Computed values

ordered WGe$_{0.5}$Si$_{1.5}$ in Pm, no. 6 (+1.5% uniaxial strain along [001]) was studied in SevenNet-l3i5 (machine-learned potential), where its cell volume per atom equals 14.2 Å³ per atom.
ordered ZnS$_{0.5}$Se$_{0.5}$ in P-4m2, no. 115 was studied in PET-OMAD-S (machine-learned potential), where its cell volume per atom equals 20.7 Å³ per atom.